DFT results

Dy6ReO12 [P2_1/c, no. 14]; DFT-r2SCAN (remark: 4f levels left out); computed energy gap 0.96 eV
3C-SiC; a fit to the RPA's screening (on r²SCAN's bands); inverse screening length 1.43 Å⁻¹